Simulation summary

## (2×1)-reconstructed Si(100) surface with each dimer atom capped by a single H, band of the bend of SiH bonded to three Si (8 modes per cell) at the reacting site after the step Si-H* + MoCl5 → Si-MoCl4* + HCl, 1.2 nm² per periodic cell
DFT-PBEsol results
remark: not checked against measurements; the product may have lower forms
absolute IR intensity A per cell (E-field perpendicular to the surface): 1.1 km/mol

## α-cristobalite SiO2(101) with 4.9 single silanols per nm², band of the O-H stretch of weakly hydrogen-bonded OH bonded to Si (the lower in wavenumber of 2 such; one mode per cell) at the reacting site before the step Hf-O-H* + ZrCl4 → Hf-O-ZrCl3* + HCl (earlier: HfCl4 binds at O-H and loses Cl as HCl, then H2O replaces the grafted group's Cl with OH, releasing HCl (three times)), 1.6 nm² cell
DFT-PBEsol results
remark: not checked against measurements
absolute IR intensity A per cell (E-field perpendicular to the surface): 14 km/mol

## hydroxylated α-Al2O3(0001), with 15.3 bridging OH per nm², band of the O-H stretch of hydrogen-bonded OH bonded to two Al (the lower in wavenumber of 2 such; one mode per cell) at the reacting site after the step O-H* + SiMe3(NMe2) → O-SiMe3* + HNMe2, 1.4 nm² cell
DFT-PBEsol results
remark: not checked against measurements; the product may have lower forms; rough, from few k-points
absolute IR intensity A per cell (E ∥ surface, both directions summed): 510 km/mol

## β-Si3N4(0001) with 6.0 NH2 and 6.0 NH per nm², band of the scissor of NH2 bonded to two Si (one mode per cell) at the reacting site after the step N-H* + MoF6 → N-MoF5* + HF, 1.5 nm² cell
rev-vdW-DF2 results
remark: not checked against measurements; the product may have lower forms
absolute IR intensity A per cell (E-field perpendicular to the surface): 16 km/mol

## AlN(10-10), with one NH2 on each top Al and one H on each top N, band of the bend of NH bonded to Al and Hf (the higher in wavenumber of 2 such; one mode per cell) at the reacting site after the step N-H* + HfCl4 → N-HfCl3* + HCl, 0.9 nm² cell
DFT-PBEsol results
remark: not checked against measurements; the product may have lower forms; rough, from few k-points
absolute IR intensity A per cell (E ∥ surface, both directions summed): 280 km/mol

## (2×1)-reconstructed Ge(100) surface with each dimer atom capped by a single H, band of the skeletal bend at N bonded to two C and Ge (mixed with the Ge-N stretch of N bonded to two C and Ge; skeletal bend at Ge bonded to three Ge and N; one mode per cell) at the reacting site after the step Ge-H* + SiMe3(NMe2) → Ge-NMe2* + SiHMe3, 1.3 nm² per periodic cell
r²SCAN+rVV10 results
remark: not checked against measurements; this method's intensities are noisy on Si and Ge, and weak ones by twofold or more; the product may have lower forms
absolute IR intensity A per cell (E-field perpendicular to the surface): 2.8 km/mol

## adsorbate-free Ru(0001), band of the antisymmetric C-H stretch of CH2 bonded to C and S (mixed with the antisymmetric C-H stretch of CH3 bonded to C; one mode per cell) at the reacting site after the step EtSH → SEt* + H* (EtSH dissociates at a bond to H), 1.0 nm² per periodic cell
rev-vdW-DF2 results
remark: not checked against measurements; the product may have lower forms
absolute IR intensity A per cell (E-field perpendicular to the surface): 0.0 km/mol

## hydroxylated m-HfO2(-111) (2.3 terminal OH and 2.3 μ-OH per nm²), band of the Hf-O stretch of OH bonded to Hf (mixed with the motion of the slab's own bonds; one mode per cell) at the reacting site before the step O-H* + ZnEt2 → O-ZnEt* + C2H6, 1.3 nm² per periodic cell
r²SCAN+rVV10 results
remark: not checked against measurements; less sure, as it couples to atoms that were held
absolute IR intensity A per cell (E-field perpendicular to the surface): 2.5 km/mol